Calculated properties

| crystal | case | functional | remark | adsorption energy of the intact molecule, negative when bound [eV] |
|---|---|---|---|---|
| hydroxylated monoclinic ZrO2(-111), with 4.5 bridging OH per nm², carrying the product of Mo(CO)6 → Mo(CO)5* + CO | H2 adsorbed, 1.33 nm² cell | rev-vdW-DF2//r2SCAN+rVV10 | not checked against measurements | -0.16 |
| amorphous SiO2 with 4.1×10¹⁴ OH/cm² | tricarbonyl(trimethylenemethane)ruthenium adsorbed on a full inhibitor layer of 2,2,6,6-tetramethyl-3,5-heptanedione (enol) (bound by Hthd + OH* → C11H19O2* + H2O; 1.4 per nm²), cell footprint 1.45 nm² | ωB97M-V//r2SCAN+rVV10 | not checked against measurements; one patch of a glass that a learned potential made; the reference layer relaxed to a lower form; the slab has a lower form | -0.59 |